DFT results

Compound	Space group	System	Theory	Remark	Largest on-site spin moment [μ_B]
Cs2TlTiCl6	R-3	-	DFT-PBEsol	-	0.822
ZnMoO4	P2/c	Re substituting for Zn, 1 in 4	HLE16	doubtful: differences from other cells or methods may come from unequal k-meshes, smearings or other settings	2.128
CaV2O5	P21/m	-	DFT-PBEsol	-	0.691
Sr2RuRhO6	R-3	-	r2SCAN50	-	2.317
MnSe	P63mc	-	DFT-PBEsol	not the ground state	4.239
NbFeS5	P21/m	-	HSEsol	doubtful: the cell's symmetry or starting geometry may have kept it from a lower structure	1.456
EuAuAs	P63/mmc	(11-20)-oriented surface, thickness t = 6.6 Å	DFT-HSE06	-	6.962
K2CdN12	C2/m	neutral O at an interstitial site, 45 atoms per supercell	DFT-PBEsol	doubtful	0.582